{"compound": "Ba2Zn7F18", "space_group": "P-1, triclinic", "system": "p-type carriers", "method": "HSE06 + spin-orbit coupling", "remark": "The holes are so heavy that they may hop rather than move in bands, which the calculation assumes", "Seebeck coefficient at 300 K (doping 1e+18 per cm³) [μV/K]": 756, "Seebeck coefficient at 300 K (doping 1e+19 per cm³) [μV/K]": 558, "Seebeck coefficient at 300 K (doping 1e+20 per cm³) [μV/K]": 360, "Seebeck coefficient at 300 K (doping 1e+21 per cm³) [μV/K]": 162}
{"compound": "Li2NbO3", "space_group": "C2/m, monoclinic", "system": "conduction-band electrons", "method": "r2SCAN + spin-orbit coupling", "remark": "The undoped crystal's own electrons and holes change the coefficient by 10 μV/K or more up to 10¹⁸ per cm³ at 600 K and up to 10¹⁹ at 900 K, and the second set's often at heavier doping and lower temperature too. Those values hang on the gap, and on giving electrons and holes the same relaxation time. r2SCAN usually makes a gap too narrow. HSE06 gives these bands a gap of 1.64 eV", "highest power factor over relaxation time (300 K) [×10¹⁰ W/(m K² s)]": 11, "highest power factor over relaxation time (600 K) [×10¹⁰ W/(m K² s)]": 21, "highest power factor over relaxation time (900 K) [×10¹⁰ W/(m K² s)]": 26}
{"compound": "KNaNdTaO5", "space_group": "P4/nmm", "method": "r2SCAN meta-GGA", "electron Frohlich coupling": 3.79, "electron polaron binding [meV]": 199, "electron polaron mass [m_e]": 2.2, "hole Frohlich coupling": 6.36, "mean longitudinal polar phonon [meV]": 50}
{"compound": "Ba2CuO2Br", "space_group": "R-3m, rhombohedral", "system": "300 K", "method": "r2SCAN+rVV10", "frequency below which heat is carried in 100 nm grains (50%) [cm-1]": 56, "frequency below which heat is carried in 100 nm grains (90%) [cm-1]": 95}
{"compound": "BaSeO3 (barium selenite)", "space_group": "P21/m, monoclinic", "system": "300 K", "method": "r2SCAN meta-GGA", "lattice thermal conductivity within one 100 nm grain (a) [W/(m K)]": 1.8, "lattice thermal conductivity within one 100 nm grain (b) [W/(m K)]": 1.6, "lattice thermal conductivity within one 100 nm grain (c) [W/(m K)]": 1.3}
{"compound": "chalcopyrite AgInSe2", "space_group": "I-42d", "method": "r2SCAN+rVV10", "highest phonon frequency [cm-1]": 228, "highest longitudinal phonon frequency at gamma [cm-1]": 228, "mean phonon frequency [cm-1]": 123, "Debye temperature of the mean phonon frequency [K]": 236, "widest phonon gap [cm-1]": 15, "zero point energy [meV/atom]": 22.8, "experimental value": "Debye temperature = 138 K (chalcopyrite, single crystal)"}
{"compound": "wolframite indium tantalate", "method": "r2SCAN meta-GGA", "rms displacement along one axis at 298 K (In) [Å]": 0.065, "rms displacement along one axis at 298 K (Ta) [Å]": 0.058, "rms displacement along one axis at 298 K (O) [Å]": 0.076}
{"compound": "ordered BaSe0.75S0.25", "space_group": "R-3m, rhombohedral", "system": "300 K", "method": "r2SCAN+rVV10", "lattice thermal conductivity [W/(m K)]": 5.7, "isotopically pure lattice thermal conductivity [W/(m K)]": 5.7, "lattice thermal conductivity in 100 nm grains [W/(m K)]": 3.8, "lattice thermal diffusivity [mm²/s]": 4.9, "isochoric heat capacity [MJ/(m³ K)]": 1.15, "heat capacity weighted anharmonic linewidth percent of frequency": 1.3}
{"compound": "ZrS2", "space_group": "P63mc", "method": "r2SCAN+rVV10 and r2SCAN", "strongest infrared line [cm-1]": 162, "strongest infrared line's intensity [km/mol]": 2366, "total infrared intensity [km/mol]": 2463, "highest polar longitudinal frequency [cm-1]": 349}
{"compound": "MnZrS3", "space_group": "P21/m, monoclinic", "system": "300 K", "method": "r2SCAN meta-GGA", "cubic forces at classical thermal displacements percent of harmonic": 16, "four phonon percent of heat carrying phonons scattering": 6, "tunnelling percent of conductivity": 7}
{"compound": "ordered PtSe0.5S0.5", "space_group": "P-4m2, tetragonal", "method": "HSE06 + spin-orbit coupling", "undoped conductivity over relaxation time (a, 900 K) [×10¹⁸ per Ω m s]": 0.0025, "undoped conductivity over relaxation time (c, 900 K) [×10¹⁸ per Ω m s]": 0.0033}
{"compound": "h-ditungsten trinitride", "method": "r2SCAN+rVV10", "states at Fermi level with spin-orbit coupling [per eV per atom]": 0.37, "cohesive energy with spin-orbit coupling [eV/atom]": 6.31}
{"compound": "Li2ZnGeO4 (lithium zinc germanate)", "space_group": "Pmn21, orthorhombic", "method": "r2SCAN meta-GGA", "remark": "signs depend on the cell's orientation", "electrons' part of the Pockels coefficient (r33) [pm/V]": -0.55, "electrons' part of the Pockels coefficient (r23) [pm/V]": 0.17, "electrons' part of the Pockels coefficient (r13) [pm/V]": 0.08, "electrons' part of the Pockels coefficient (r42) [pm/V]": 0.16, "electrons' part of the Pockels coefficient (r51) [pm/V]": 0.08}
{"compound": "ordered Mg0.25Cd0.75Te", "space_group": "P-43m, cubic", "method": "r2SCAN+rVV10", "specific heat at 300 K [J/(g K)]": 0.222}
{"compound": "ScZr2N3", "space_group": "Immm", "method": "r2SCAN meta-GGA", "plasma energy (a) [eV]": 7.4, "plasma energy (b) [eV]": 7.3, "plasma energy (c) [eV]": 6.0}
{"compound": "Ti2InN", "space_group": "P63/mmc, hexagonal", "system": "600 K", "method": "r2SCAN meta-GGA", "remark": "metallic, and in good metals electrons carry most of the heat; by r2SCAN, their part is 22 W/(m K) at 300 K; the lattice part leaves out scattering by electrons, so may be too high", "lattice thermal conductivity [W/(m K)]": 8.8, "isotopically pure lattice thermal conductivity [W/(m K)]": 9.0, "lattice thermal conductivity in 100 nm grains [W/(m K)]": 6.5, "lattice thermal diffusivity [mm²/s]": 3.2, "isochoric heat capacity [MJ/(m³ K)]": 2.75, "heat capacity weighted anharmonic linewidth percent of frequency": 1.8}
{"compound": "Pr4O4Se3", "space_group": "Amm2, orthorhombic", "method": "r2SCAN meta-GGA", "highest phonon frequency [cm-1]": 552, "highest longitudinal phonon frequency at gamma [cm-1]": 519, "mean phonon frequency [cm-1]": 227, "Debye temperature of the mean phonon frequency [K]": 436, "widest phonon gap [cm-1]": 79, "zero point energy [meV/atom]": 42.3}
{"compound": "LaPdScSe3", "space_group": "P21/m, monoclinic", "method": "HSE06 + spin-orbit coupling", "undoped carriers of each sign (300 K) [per cm³]": 2e+17, "undoped carriers of each sign (600 K) [per cm³]": 4.7e+18, "undoped carriers of each sign (900 K) [per cm³]": 1.8e+19}
{"compound": "MgFeCrO4", "space_group": "P4122, tetragonal", "method": "r2SCAN+U", "rms displacement along one axis at 298 K (Mg) [Å]": 0.068, "rms displacement along one axis at 298 K (Fe) [Å]": 0.060, "rms displacement along one axis at 298 K (Cr) [Å]": 0.055, "rms displacement along one axis at 298 K (O) [Å]": 0.067}
{"compound": "AgGaGeSe4", "space_group": "I-4, tetragonal", "system": "conduction-band electrons", "method": "r2SCAN + spin-orbit coupling", "Seebeck coefficient at 900 K (doping 1e+18 per cm³) [μV/K]": -578, "Seebeck coefficient at 900 K (doping 1e+19 per cm³) [μV/K]": -386, "Seebeck coefficient at 900 K (doping 1e+20 per cm³) [μV/K]": -229, "Seebeck coefficient at 900 K (doping 1e+21 per cm³) [μV/K]": -121}
{"compound": "SrFe2OS2", "space_group": "Pmmn", "system": "at 300 K", "method": "r2SCAN meta-GGA", "frequency below which heat is carried (50%) [cm-1]": 53, "frequency below which heat is carried (90%) [cm-1]": 120}
{"compound": "LaScMoO6", "space_group": "P312, trigonal", "system": "conduction-band electrons", "method": "r2SCAN + spin-orbit coupling", "Seebeck coefficient at 300 K (doping 1e+18 per cm³) [μV/K]": -650, "Seebeck coefficient at 300 K (doping 1e+19 per cm³) [μV/K]": -453, "Seebeck coefficient at 300 K (doping 1e+20 per cm³) [μV/K]": -262, "Seebeck coefficient at 300 K (doping 1e+21 per cm³) [μV/K]": -115}
{"compound": "Bi2S3 (bismuth trisulfide)", "space_group": "C2/m, monoclinic", "method": "r2SCAN and r2SCAN+rVV10", "electronic permittivity": 12.0, "ionic permittivity": 47.3, "refractive index": 3.46, "birefringence": 0.317, "reflectance below the gap": 0.305, "electronic polarisability [Å³ per formula unit]": 24.4, "experimental value": "Bi2S3 (orthorhombic, Pnma): electronic permittivity = 10.9"}
{"compound": "Ba5OSe4", "space_group": "I4, tetragonal", "method": "r2SCAN+rVV10", "rms displacement along one axis at 298 K (Ba) [Å]": 0.123, "rms displacement along one axis at 298 K (O) [Å]": 0.193, "rms displacement along one axis at 298 K (Se) [Å]": 0.110}